| Formula | Case | Method | Remark | ΔBE(Zn 2p) relative to the Zn mean in the defect-free film [eV] |
|---|---|---|---|---|
| amorphous InGaZnO₄ generated with a cooling rate of 270 K/ps | Zn atom (neighbours O at 1.93, 1.94, 1.98 and 2.02 Å; nearest metal In at 2.93 Å; 3.76 Å from the defect) at an O vacancy (charge +2; the missing O was bonded to 2 In and 2 Zn; nearest metals Zn at 1.6 Å, Zn at 1.9 Å, In at 2.5 Å, In at 2.6 Å and Ga at 3.0 Å) | HSE06 ΔSCF on r²SCAN geometries | not checked against measurements; a learned potential made the glass; includes a lasting rearrangement of the glass; without the cell's charged background, about 0.2 eV higher per unit of positive charge | -0.33 |